SnHgAg2SSe3 in Cm, #8 by rev-vdW-DF2 (remark: doubtful: it includes the strain energy of another functional's geometry) → E_f -0.20 eV per atom
Mn3N in P-6m2, #187 by PBEsol → E_f -0.41 eV per atom; vs experimental value: Mn3N (phase not stated): formation enthalpy = -31.2 kcal/mol, or -0.338 eV/atom (298 K)
Al4Ni2MoTi in Pmm2, #25 by PET-OMat-S (machine-learned potential) → E_f -0.35 eV per atom
Sn3Se4 in C2/m, #12 by MACE-MPA-0 (machine-learned potential) → E_f -0.36 eV per atom